r2SCAN+rVV10 predicts that the band of the rock of CH3 bonded to N (mixed with the antisymmetric deformation of CH3 bonded to N; the highest in wavenumber of 3 such; 2 modes per cell) at the reacting site after the step O-Mo(NMe2)3* → O-MoH(NMe2)2* + MeN=CH2 (earlier: Mo(NMe2)4 binds at O-H and loses NMe2 as HNMe2) on α-cristobalite SiO2(101) with 4.9 single silanols per nm² (1.6 nm² cell) (remark: the product may have lower forms) has a share of the named motion in the band of 61 %. HSE06 predicts that O-site N in hafnia (Pca21) (on O bonded to 3 Hf at 2.10 Å on average, magnetization 1 μB per cell at charge +4 and 0 μB per cell at charge +3) (remark: it has rearranged away from the named sites; one charge is never the lowest (negative U); such energies were too low in their lab check) has a vertical emission energy if radiative (electron capture at charge +4) of 3.74 eV and a vertical photoionization energy (hole release from charge +4) of 2.35 eV.